| Formula | Symmetry | Method | Re εr at 633 nm wavelength | ε″(633 nm) |
|---|---|---|---|---|
| CaAu₈ | I4/mmm, tetragonal | r²SCAN | -13 | 8.1 |
| Pd6Cu5Se | Immm | r²SCAN | -7.5 | 20 |
| Mg₃Pt₂AuGa₃ | P-62m, hexagonal | r²SCAN | -19 | 22 |
| Sc₅RhZn₄ | P4/mmm, tetragonal | r²SCAN | -0.53 | 14 |
| YAsS | Pnma, orthorhombic | r²SCAN | 1.9 | 18 |
| SrZn₂Bi₂ | Fmmm, orthorhombic | r2SCAN+rVV10 | 6.6 | 19 |
| Ca5Ga | P4/mmm | r²SCAN | -8.7 | 5.1 |
| TiPd₁₅Sn₄ | P4/mmm, tetragonal | r²SCAN | -8.0 | 37 |
| La₃PTe₂ | C2/m, monoclinic | r2SCAN+rVV10 | 4.1 | 1.8 |
| Ba₂Mg₄AgIn₃ | P-4m2, tetragonal | r²SCAN | -4.9 | 11 |
| Ti4Co3Cu | Pmmm | r²SCAN | 8.8 | 16 |
| Ca₃Pd₄ | R-3, rhombohedral | r²SCAN | -4.4 | 8.8 |